DFT results

We ran PET-OMAD-S (machine-learned potential) on Ti₂PtPdGa₂ (No. 187) and found that its modulus of rigidity (Hill average) is 49.37 GPa, its modulus of elasticity (Hill average) is 134.0 GPa, its elastic tensor component C11 is 273.6 GPa, its elastic tensor component C12 is 142.0 GPa, its elastic tensor component C13 is 93.77 GPa and its elastic tensor component C33 is 223.6 GPa. We ran MACE-MPA-0 (machine-learned potential) on Sr₂Fe₂OS₂H₂ (No. 139) and found that its modulus of rigidity (Hill average) is 25.99 GPa, its modulus of elasticity (Hill average) is 65.70 GPa, its elastic tensor component C11 is 107.6 GPa, its elastic tensor component C12 is 25.14 GPa, its elastic tensor component C13 is 24.66 GPa and its elastic tensor component C33 is 64.87 GPa. When Al₂STe₂ (No. 44) is calculated with PET-OMAD-S (machine-learned potential), the modulus of rigidity (Hill average) is 17.79 GPa, the modulus of elasticity (Hill average) is 43.10 GPa, the isotropic Poisson ratio (VRH) is 0.211, the speed of sound (longitudinal, polycrystalline) is 3.474 km s⁻¹, the polycrystalline transverse sound velocity is 2.103 km s⁻¹ and the Debye temperature derived from elastic moduli is 227.4 K. We ran PBEsol on post-perovskite CaRuO₃ and found that its modulus of rigidity (Hill average) is 86.50 GPa, its modulus of elasticity (Hill average) is 223.4 GPa, its highest Γ-point phonon frequency of the simulation cell is 660.3 cm⁻¹, its isotropic Poisson ratio (VRH) is 0.291, its speed of sound (longitudinal, polycrystalline) is 7.151 km s⁻¹ and its polycrystalline transverse sound velocity is 3.880 km s⁻¹. We ran MACE-MPA-0+D3(BJ) (machine-learned potential) on Na₂Al₂OSe₃ (No. 5) and found that its modulus of rigidity (Hill average) is 16.78 GPa, its modulus of elasticity (Hill average) is 43.98 GPa, its isotropic Poisson ratio (VRH) is 0.311, its speed of sound (longitudinal, polycrystalline) is 4.218 km s⁻¹, its polycrystalline transverse sound velocity is 2.211 km s⁻¹ and its Debye temperature derived from elastic moduli is 265.4 K. We ran SevenNet-l3i5 (machine-learned potential) on TaMo₂SiC₄ (No. 156) (remark: doubtful: it relaxed to a cell whose proportions differ from the given one's by over 8%) and found that its modulus of rigidity (Hill average) is 41.29 GPa, its modulus of elasticity (Hill average) is 117.0 GPa, its elastic tensor component C11 is 325.2 GPa, its elastic tensor component C12 is 292.4 GPa, its elastic tensor component C13 is 124.7 GPa and its elastic tensor component C33 is 387.9 GPa. When Ta₂NbCN₂ (No. 44) is calculated with SevenNet-0 (machine-learned potential), the modulus of rigidity (Hill average) is 81.16 GPa, the modulus of elasticity (Hill average) is 220.1 GPa, the isotropic Poisson ratio (VRH) is 0.356, the speed of sound (longitudinal, polycrystalline) is 5.606 km s⁻¹, the polycrystalline transverse sound velocity is 2.649 km s⁻¹ and the Debye temperature derived from elastic moduli is 389.4 K. When Cs₂MoOF₅ (No. 107) is calculated with PBEsol, the modulus of rigidity (Hill average) is 5.52 GPa, the modulus of elasticity (Hill average) is 14.71 GPa, the elastic tensor component C11 is 23.09 GPa, the elastic tensor component C12 is 11.10 GPa, the elastic tensor component C13 is 10.79 GPa and the elastic tensor component C33 is 20.48 GPa. We ran SevenNet-l3i5 (machine-learned potential) on Ag₂ZnPbTe₄ (No. 121) and found that its modulus of rigidity (Hill average) is 6.75 GPa, its modulus of elasticity (Hill average) is 18.84 GPa, its elastic tensor component C11 is 35.25 GPa, its elastic tensor component C12 is 25.72 GPa, its elastic tensor component C13 is 28.16 GPa and its elastic tensor component C33 is 39.55 GPa. We ran PET-OMat-S (machine-learned potential) on SnGe₃Si₂N₈ (No. 166) and found that its modulus of rigidity (Hill average) is 168.7 GPa, its modulus of elasticity (Hill average) is 404.2 GPa, its elastic tensor component C11 is 478.3 GPa, its elastic tensor component C12 is 115.8 GPa, its elastic tensor component C13 is 82.25 GPa and its elastic tensor component C33 is 491.0 GPa. We ran MACE-MPA-0 (machine-learned potential) on Sn3Pb3Si2 (P3m1) and found that its modulus of rigidity (Hill average) is 8.32 GPa, its modulus of elasticity (Hill average) is 22.96 GPa, its elastic tensor component C11 is 42.82 GPa, its elastic tensor component C12 is 24.98 GPa, its elastic tensor component C13 is 23.88 GPa and its elastic tensor component C33 is 59.90 GPa. We ran EAM (force field) on Zr3CoAu5Al3 (Imm2) (remark: doubtful: it relaxed to a cell whose proportions differ from the given one's by over 8%) and found that its modulus of rigidity (Hill average) is 12.67 GPa, its modulus of elasticity (Hill average) is 36.43 GPa, its isotropic Poisson ratio (VRH) is 0.438, its speed of sound (longitudinal, polycrystalline) is 3.329 km s⁻¹, its polycrystalline transverse sound velocity is 1.105 km s⁻¹ and its Debye temperature derived from elastic moduli is 141.2 K. We ran PBEsol on Rb₄HI₂Cl (No. 65) and found that its modulus of rigidity (Hill average) is 4.90 GPa, its modulus of elasticity (Hill average) is 12.75 GPa, its highest Γ-point phonon frequency of the simulation cell is 597.8 cm⁻¹, its isotropic Poisson ratio (VRH) is 0.300, its speed of sound (longitudinal, polycrystalline) is 2.363 km s⁻¹ and its polycrystalline transverse sound velocity is 1.262 km s⁻¹. We ran PET-OMat-S (machine-learned potential) on Hf₂PbSiO₈ (No. 35) and found that its modulus of rigidity (Hill average) is 93.33 GPa, its modulus of elasticity (Hill average) is 241.2 GPa, its isotropic Poisson ratio (VRH) is 0.292, its speed of sound (longitudinal, polycrystalline) is 6.153 km s⁻¹, its polycrystalline transverse sound velocity is 3.334 km s⁻¹ and its Debye temperature derived from elastic moduli is 485.6 K. We ran PET-OMat-S (machine-learned potential) on HfAgZn₂ (No. 225) and found that its modulus of rigidity (Hill average) is 38.00 GPa, its modulus of elasticity (Hill average) is 101.8 GPa, its elastic tensor component C11 is 134.9 GPa, its elastic tensor component C12 is 90.59 GPa, its elastic tensor component C44 is 54.51 GPa and its isotropic Poisson ratio (VRH) is 0.339. We ran HSE06 on LiRuCl₆ (No. 148) (remark: not the ground state) and found that its modulus of rigidity (Hill average) is 7.09 GPa, its modulus of elasticity (Hill average) is 18.04 GPa, its elastic tensor component C11 is 21.14 GPa, its elastic tensor component C12 is 6.58 GPa, its elastic tensor component C13 is 8.61 GPa and its elastic tensor component C33 is 32.67 GPa.